DFT results

## wurtzite ZnO (P63mc), N on O's site next to interstitial Li, charge +1, spin 1/2, about Cs symmetry, nucleus: Zn with 3 O at 1.97 to 2.00 Å and 1 N at 1.98 Å, 1.98 Å from the atom with the most spin
r2SCAN on HSE06 geometries results
remark: the isotropic part lacks core polarization
isotropic ⁶⁷Zn hyperfine coupling a: -12.4 MHz
axial ⁶⁷Zn hyperfine coupling b (A∥ = a + 2b): 4.43 MHz